Calculated properties

[ωB97M-V//ωB97X-D3(BJ)] Cl⁻ + CuF⁺ ion-pair channel of gas-phase CuFCl under electron impact (remark: not checked against measurements): thermochemical threshold energy at 0 K = 9.66 eV
[B2GP-PLYP-D3(BJ)//ωB97X-D3(BJ)] gas-phase ion-pair formation e⁻ + SiF2(NEtMe) → SiF2⁻ + NEtMe⁺ (rearranged) + e⁻ (remark: not checked against measurements): thermochemical threshold energy at 0 K = 6.98 eV
[ωB97M-V//ωB97X-D3(BJ)] the gas-phase ion-pair formation e⁻ + HfF4(PH3) → HfF4⁻ + PH3⁺ + e⁻ (remark: not checked against measurements): thermochemical threshold energy at 0 K = 9.86 eV
[PBE0-D3(BJ)//ωB97X-D3(BJ)] gas-phase electron-impact dissociative ionization BH2(OH) + e⁻ → H⁺ + BH(OH) + 2e⁻ (remark: not checked against measurements): thermochemical threshold energy at 0 K = 17.88 eV
[ωB97M-V//ωB97X-D3(BJ)] the gas-phase dissociative electron attachment e⁻ + RuHF → RuH⁻ + F (remark: not checked against measurements; a ground state's spin is unsure; spin-contaminated): thermochemical threshold energy at 0 K = 3.71 eV
[B2GP-PLYP-D3(BJ)//ωB97X-D3(BJ)] the gas-phase dissociative electron attachment e⁻ + PdI2 → PdI⁻ + I (remark: not checked against measurements): thermochemical threshold energy at 0 K = -0.47 eV
[ωB97M-V//ωB97X-D3(BJ)] the gas-phase dissociative electron attachment e⁻ + Cu(acac) → Cu + acac⁻, acac: acetylacetonato (remark: not checked against measurements): thermochemical threshold energy at 0 K = 0.70 eV
[PBE0-D3(BJ)//ωB97X-D3(BJ)] ionizing electron–GeCl2(PH3) collision producing GeCl2 + PH3⁺ + 2e in the gas phase (remark: not checked against measurements): thermochemical threshold energy at 0 K = 10.20 eV
[CCSD(T)//ωB97X-D3(BJ)] gas-phase dissociative ionization e⁻ + GeH2(NMe3) → GeH(NMe3)⁺ + H + 2 e⁻ (remark: not checked against measurements): thermochemical threshold energy at 0 K = 9.01 eV
[CCSD(T)//ωB97X-D3(BJ)] dissociative attachment of an electron to an isolated Si(NCO) molecule yielding NCO⁻ and atomic Si (remark: not checked against measurements): thermochemical threshold energy at 0 K = 1.05 eV
[ωB97M-V//ωB97X-D3(BJ)] dissociative electron ionisation of isolated S(OH) (products: S⁺, OH, 2 e⁻) (remark: not checked against measurements): thermochemical threshold energy at 0 K = 13.76 eV
[r²SCAN-D4//ωB97X-D3(BJ)] gas-phase dissociative ionization e⁻ + CuH(dmap) → Cu(dmap) + H⁺ + 2 e⁻, dmap: 1-dimethylamino-2-propoxo (remark: not checked against measurements): thermochemical threshold energy at 0 K = 16.29 eV
[CCSD(T)//ωB97X-D3(BJ)] free-electron attachment to vapor-phase AgCl(C2H4) releasing one chlorine atom and leaving Ag(C2H4)⁻ as a loosely bound adduct of its fragments (remark: not checked against measurements): thermochemical threshold energy at 0 K = 2.89 eV
[CCSD(T)//ωB97X-D3(BJ)] I⁻ + Ru(CO)⁺ ion-pair channel of gas-phase RuI(CO) under electron impact (remark: not checked against measurements; a ground state's spin is unsure): thermochemical threshold energy at 0 K = 7.10 eV
[CCSD(T)//ωB97X-D3(BJ)] the gas-phase dissociative ionization e⁻ + AlH → Al⁺ + H + 2 e⁻ (remark: not checked against measurements): thermochemical threshold energy at 0 K = 9.02 eV
[ωB97M-V//ωB97X-D3(BJ)] reaction GeH(g) + e⁻ → Ge⁺(g) + H⁻(g) + e⁻ (remark: not checked against measurements): thermochemical threshold energy at 0 K = 9.70 eV
[r²SCAN-D4//ωB97X-D3(BJ)] gas-phase electron-impact dissociative ionization PtBr(CO) + e⁻ → Br⁺ + Pt(CO) + 2e⁻ (remark: not checked against measurements): thermochemical threshold energy at 0 K = 14.50 eV
[B2GP-PLYP-D3(BJ)//ωB97X-D3(BJ)] gas-phase ion-pair formation e⁻ + Hf(SMe)4 → Hf(SMe)3⁺ (rearranged) + SMe⁻ + e⁻ (remark: not checked against measurements): thermochemical threshold energy at 0 K = 8.52 eV
[B2GP-PLYP-D3(BJ)//ωB97X-D3(BJ)] gas-phase dissociative ionization e⁻ + ZnCl(OtBu) → ZnCl⁺ + OtBu + 2 e⁻ (remark: not checked against measurements): thermochemical threshold energy at 0 K = 12.62 eV
[PBE0-D3(BJ)//ωB97X-D3(BJ)] gas-phase EI fragmentation SiF2(NH2)2 + e⁻ → [SiF(NH2)2]⁺ + F + 2e⁻ (remark: not checked against measurements): thermochemical threshold energy at 0 K = 13.21 eV
[r²SCAN-D4//ωB97X-D3(BJ)] gas-phase ion-pair formation e⁻ + TaF5(NMe3) → TaF4(NMe3)⁺ + F⁻ + e⁻ (remark: not checked against measurements): thermochemical threshold energy at 0 K = 9.06 eV
[ωB97M-V//ωB97X-D3(BJ)] gas-phase dissociative electron attachment e⁻ + InMe2(iPr) → InMe2 + iPr⁻ (remark: not checked against measurements): thermochemical threshold energy at 0 K = 2.58 eV
[CCSD(T)//ωB97X-D3(BJ)] FeF2⁻ + O dissociation channel of electron attachment to an isolated FeOF2 molecule (remark: not checked against measurements; some of this molecule's thresholds have a large triples correction; spin-contaminated): thermochemical threshold energy at 0 K = 1.02 eV
[PBE0-D3(BJ)//ωB97X-D3(BJ)] gas-phase dissociative ionization e⁻ + SnMe3(CH2tBu) → SnMe3 + CH2tBu⁺ (rearranged) + 2 e⁻ (remark: not checked against measurements): thermochemical threshold energy at 0 K = 9.19 eV